DFT results

## tetragonal Br5 Cl1 Cs2 Sn1 (I4mm)
DFT (r2SCAN) results
ρ_calc: 4.196 g cm⁻³
average nearest-neighbor distance: 2.863 Å
a: 7.700 Å
cell length c: 10.94 Å
average nearest-neighbor distance for chlorine atoms: 2.465 Å
average nearest-neighbor distance for bromine atoms: 2.628 Å

## rhombohedral B1 Ga1 P2 (R3m)
DFT (PBEsol) results
ρ_calc: 3.788 g cm⁻³
average nearest-neighbor distance: 2.068 Å
a: 3.508 Å
cell length c: 17.58 Å
average distance from the B site to its 4 nearest neighbors: 2.073 Å